Calculated properties

Task: estimate the r2SCAN+rVV10//rev-vdW-DF2 result for the conversion of adsorbed CH2C(C)C(CH3)CO and adsorbed oxygen into adsorbed CHC(C)C(CH3)CO and adsorbed OH on Ru(10-15) (remark: not checked against measurements).
Answer: reaction energy for separately adsorbed reactants and products 0.69 eV

Q: What does RPBE//rev-vdW-DF2 give for the reaction CH2CHC(O)CCHC* + O* → CHCHC(O)CCHC* + OH* on Mo(110) (remark: not checked against measurements)?
A: The reaction energy for separately adsorbed reactants and products is 0.65 eV.

Task: estimate the RPBE//rev-vdW-DF2 result for the reaction Sc(MeCp)* → Sc(cyclo[C(CH2)CHCHCHCH])* + H* on Al/Sc-terminated Al3Sc(111) (remark: this method puts whole depositions too far uphill).
Answer: reaction energy for separately adsorbed reactants and products 0.54 eV

Q: What does r2SCAN+rVV10//rev-vdW-DF2 give for the surface reaction Al(CH3)3(a) → Al(CH3)2(a) + CH3(a) over Al-terminated TiAl(110) (γ phase) (remark: this method puts whole depositions too far uphill; the slab's lower magnetic state isn't used)?
A: The reaction energy for separately adsorbed reactants and products is 0.27 eV.

Q: What does RPBE//rev-vdW-DF2 give for the reaction CH3C(CH3)CH3* → CH3C(CH2)CH3* + H* on N-terminated ε-TaN(10-11) (remark: not checked against measurements)?
A: The reaction energy for separately adsorbed reactants and products is -0.89 eV.

Task: estimate the r2SCAN+rVV10 result for the reaction Si2H5* → SiH* + SiH4(g) (elimination from an adsorbed fragment; the group's SiH3 leaves with one of its own H atoms) at the two atoms of one dimer (Si-Si2H5 and Si-H) on otherwise H-covered Si(001) with a (2×1) reconstruction (surface supercell of 2.36 nm²) (remark: not checked against measurements).
Answer: energy of reaction to the separated products 2.06 eV, reaction energy to the adsorbed products, before desorption 1.83 eV and energy required to desorb the gaseous product 0.23 eV

Q: What does HSE06-D3(BJ)//r2SCAN+rVV10 give for the reaction [C4H9S]* + Ru(tmm)(CO)3 → [C4H9S]Ru(tmm)(CO)2* + CO (Ru(tmm)(CO)3 = tricarbonyl(trimethylenemethane)ruthenium) at a full inhibitor layer of butanethiol (bound by BuSH + OH* → C4H9S* + H2O; 2.7 per nm²), less one molecule per cell, on amorphous TiO2 with 4.1 OH per nm² (1.46 nm² cell) (remark: not checked against measurements; one patch of a glass that a learned potential made)?
A: The reaction energy from the separated reactants to the adsorbed products is -0.12 eV and the ΔEr for non-interacting reactants going to non-interacting products is 0.09 eV.

Task: estimate the RPBE//rev-vdW-DF2 result for CH3CH(CH3)NCCH2* → CH3CH(CH3)N* + CH2C* on Al/Ni-terminated NiAl(110) (remark: not checked against measurements).
Answer: reaction energy for separately adsorbed reactants and products -0.21 eV

Q: What does HSE06-D3(BJ)//r2SCAN+rVV10 give for the reaction O-H* + Hf(MeCp)2Me(OMe) → O-Hf(MeCp)2Me* + MeOH (Hf(MeCp)2Me(OMe) = methoxo(methyl)bis(methylcyclopentadienyl)hafnium) at a full inhibitor layer of trimethoxy(propyl)silane (bound by Si(nPr)(OMe)3 + H* → SiC5H13O2* + CH4O; 2.8 per nm²), less one molecule per cell, on amorphous SiO2 surface bearing 4.1 OH groups per nm² (supercell area of 1.45 nm²) (remark: not checked against measurements; a spectator ligand has slipped on or left its metal; one patch of a glass that a learned potential made; the slab has a lower form)?
A: The reaction energy from the separated reactants to the adsorbed products is -0.19 eV.

Q: What does r2SCAN+rVV10//rev-vdW-DF2 give for the conversion of adsorbed CH3N(CH3)CHC(CH2)O and adsorbed oxygen into adsorbed CH3N(CH2)CHC(CH2)O and adsorbed OH on Cu(111) (remark: not checked against measurements)?
A: The reaction energy for separately adsorbed reactants and products is -0.19 eV.

Q: What does RPBE//rev-vdW-DF2 give for the reaction SiHOCH(CH2N(CH3)2)(CH3)* → dmap* + SiH* on Ni/Si-terminated NiSi(010) (axes b < a < c) (dmap: 1-dimethylamino-2-propoxide) (remark: not checked against measurements)?
A: The reaction energy for separately adsorbed reactants and products is -0.47 eV.

Q: What does RPBE//r2SCAN+rVV10 give for the etch step (*N)SiF3 + HF(g) + H2O(g) → *NH + H2O(g) + SiF4(g) (HF breaking the last Si-N back bond, with H2O as the proton's relay; once the site has reacted with 2 HF; the site also has a dative bond to *NH2) on non-crystalline Si3N4 with surface concentrations [NH2] = 4.3 nm⁻² and [NH] = 4.3 nm⁻² (reacting Si initially bonded to three F (1.61, 1.61, 1.63 Å) and two N (1.72, 2.15 Å), breaking the 1.72 Å bond, cell area 1.16 nm²) (remark: not checked against measurements; its edge-sharing tetrahedra may be unusually reactive; one patch of a glass that a learned potential made; one site of one small amorphous model; the surface is metastable, as it has a lower form)?
A: The ΣE(isolated products) − ΣE(isolated reactants) is -1.09 eV, the ΔE (separated reactants → adsorbed products) is -1.11 eV and the ΔE for desorbing both volatile reaction products is 0.01 eV.

Task: estimate the r2SCAN on r2SCAN+rVV10 geometries result for the reaction Y-O + HF → Y-F + H-O of one molecule with one Y-O bond in Y2O3 in the amorphous state (site: one bond selected for low TS energy, length: 3.91 Å, attacked Y neighbours: 5 O, leaving O neighbours: 3 Y, angles to the bond at O: 81°, 89°, 136°) (remark: the same calculation in r2SCAN+rVV10 missed its lab check on reaction energies; a learned potential made the glass; other bonds change too; the search is unsure in glasses with a metal; the molecule falls apart with no barrier; the attacked bond doesn't fully break; counted from a lower form of the glass).
Answer: energy of the product minus that of the free molecule plus the empty glass -1.85 eV

Task: estimate the optB88-vdW//rev-vdW-DF2 result for *SiH3F → *SiH2F + *H on the Co/Si-terminated CoSi(100) facet (remark: not checked against measurements).
Answer: reaction energy for separately adsorbed reactants and products -0.24 eV

Task: estimate the rev-vdW-DF2 result for the Ti(C6H6)_ads → Ti_ads + C6H6_ads step on the Al-terminated Al3Ti(110) surface (remark: this method puts whole depositions too far uphill).
Answer: reaction energy for separately adsorbed reactants and products 1.86 eV

Q: What does rev-vdW-DF2 give for the bond scission of adsorbed WO2 that gives WO* and O* on tungsten (110) (remark: this method puts whole depositions too far uphill)?
A: The reaction energy for separately adsorbed reactants and products is 0.20 eV.

Task: estimate the r2SCAN+rVV10 result for the ligand transfer F* + BBr3 → Br* + BFBr2, which hands Br to a top Hf atom (originally bonded to 5 F and 3 O) on fluorinated m-HfO2(-111) with 18.3 F/nm² (cell area 1.31 nm²) (remark: not checked against measurements; a surface atom is also pulled from its site; the product has a lower form; the starting site has a lower form; the surface is metastable, as it has a lower form).
Answer: energy change of reaction, separated reactants to products after desorption 0.45 eV and E_des(product) 0.59 eV

Q: What does rev-vdW-DF2 give for the reaction cyclo[C(CH3)(O)CHCHCHCH]* → (MeCp)* + O* on Rh(211) (remark: not checked against measurements)?
A: The reaction energy for separately adsorbed reactants and products is -0.91 eV.

Task: estimate the optB88-vdW//rev-vdW-DF2 result for splitting of chemisorbed CH2OH into adsorbed HCHO and a hydrogen adatom on Si-terminated Mo3Si(110) (remark: not checked against measurements).
Answer: reaction energy for separately adsorbed reactants and products 0.10 eV

Task: estimate the r2SCAN+rVV10//rev-vdW-DF2 result for the reaction AlH3F* → AlH2F* + H* on Al/Rh-terminated RhAl(110) (remark: this method puts whole depositions too far uphill).
Answer: reaction energy for separately adsorbed reactants and products -0.40 eV

Q: What does optB88-vdW//rev-vdW-DF2 give for the reaction AlH(acac)* → Al(acac)* + H* on Al/Co-terminated CoAl(110) (acac: acetylacetonate) (remark: this method puts whole depositions too far uphill)?
A: The reaction energy for separately adsorbed reactants and products is -0.06 eV.

Q: What does rev-vdW-DF2 give for the reaction Ti(NH2)I4* → Ti(HI)(NH)I3* on N/Ti-terminated TiN(100) (remark: this method puts whole depositions too far uphill)?
A: The reaction energy for separately adsorbed reactants and products is 1.01 eV.

Q: What does rev-vdW-DF2//r2SCAN+rVV10 give for the reaction [C2H3O2]* + Mo(cht)(CO)3 → [C2H3O2]Mo(cht)(CO)2* + CO (Mo(cht)(CO)3 = tricarbonyl(cycloheptatriene)molybdenum) at a full inhibitor layer of acetic acid (bound by AcOH + OH* → C2H3O2* + H2O; 5.4 per nm²), less one molecule per cell, on amorphous Al2O3 surface bearing 7.2 OH groups per nm² (supercell area of 1.11 nm²) (remark: not checked against measurements; one patch of a glass that a learned potential made; the reference layer relaxed to a lower form; the slab has a lower form)?
A: The reaction energy from the separated reactants to the adsorbed products is 0.55 eV and the ΔEr for non-interacting reactants going to non-interacting products is 0.79 eV.

Task: estimate the rev-vdW-DF2 result for scission of surface-bound Ir(CH2CHCH2)(CO)2 into surface-bound Ir(CO)2 and CH2CHCH2 on Ir(211) (remark: this method puts whole depositions too far uphill).
Answer: reaction energy for separately adsorbed reactants and products -0.71 eV